compound  symmetry  case  functional  surface energy averaged over both terminations [J m⁻²]  mean surface stress (fxx + fyy)/2 (tension positive) [N/m]
Mn2CoSn3  Cmmm  (010) surface, ending in Sn over 2 Mn and, on the other side, ending in CoSn over Sn  r2SCAN  1.00  0.4
(11-21)-oriented Ga5 La3 O14 Ta1 surface  P321, #150  top layer half a layer of O, then O  r2SCAN  0.70  1.7
(101)-oriented Ag2 Ge2 Sr1 surface  I4/mmm, #139  top layer Sr, then Ag and, on the other side, top layer Ag, then Ge  r2SCAN  0.95  0.3
(100)-oriented B2 Co1 Ir5 Mg2 surface  P4/mbm, #127  top layer B, then Ir and, on the other side, top layer Mg, then Ir  r2SCAN  2.37  1.4
ZrTe  P-6m2  (10-10) surface, ending in Zr over Te and, on the other side, ending in Te over Zr  r2SCAN  1.29  0.6
(101)-oriented Mn2 Si2 Sm1 surface  I4/mmm, #139  top layer Sm, then Mn and, on the other side, top layer Mn, then Si  r2SCAN  1.71  0.3
SrPtIn6  P4/mmm  (100) surface, ending in SrPtIn2 over 4 In and, on the other side, ending in 4 In over SrPtIn2  r2SCAN  0.69  1.4
(111)-oriented pyrite-type SiP2 surface  Pa-3, #205  top layer P, then 4 Si and, on the other side, top layer 3 P, then 3 P  r2SCAN  1.09  1.8